{"compound": "rock-salt SnTe", "space_group": "Fm-3m", "system": "neutral V_Te, simulation box of 32 atoms", "method": "PBEsol", "calculated E_gap (HOMO-LUMO) [eV]": 0.139}
{"compound": "CdHgSTe", "space_group": "R3m", "system": "neutral Hg vacancy, 28-atom cell", "method": "PBE+D3", "calculated E_gap (HOMO-LUMO) [eV]": 0.000}
{"compound": "Na2CuF4", "space_group": "P21/c", "method": "HSE06", "calculated E_gap (HOMO-LUMO) [eV]": 5.015, "largest atomic spin magnetic moment [μ_B]": 0.809}
{"compound": "ZnCdO2", "space_group": "R3m", "system": "Ag_Cd, 1/7 substitution", "method": "PBEsol", "calculated E_gap (HOMO-LUMO) [eV]": 0.000}